Computed values

r²SCAN predicts that iron chromium sulfide (FeCr2S4) [C2/m, monoclinic] has a minimum first-shell distance around Fe of 2.255 Å and a first-shell Fe bond distance (max.) of 2.281 Å. BEEF-vdW predicts that NiC2N2SeS [Cm, monoclinic] has an average volume per atom of 18.3 Å³ per atom. r²SCAN gives Sr2HgO2Br2 [C2/m] an average volume per atom of 23.6 Å³ per atom. LAK predicts that HgPbK2Cl6 [R3, rhombohedral] has a formation enthalpy of -1.61 eV/atom. HSE06+D3(BJ) predicts that Sn2VS5Se [P3m1, trigonal] has a formation enthalpy of -0.70 eV/atom. r²SCAN predicts that CoCa2O3 [P-3m1, trigonal] has a ρ of 4.306 g/cc, a nearest-neighbor distance averaged over all atoms of 2.266 Å, a lattice parameter a of 3.268 Å, a c-axis lattice parameter of 7.799 Å and an avg. NN distance at the Co site (6 neighbors) of 2.190 Å. DFT-LDA gives ordered Ba2CuSb1.5P0.5 [Cm, monoclinic] an electronic density of states near the Fermi level (within about 0.2 eV) of 0.540 states/eV per atom. GGA-PBEsol predicts that Cd3N2 [C2/m] (remark: without LO-TO splitting) has a maximum zone-center phonon frequency (no LO-TO splitting) of 469 cm-1.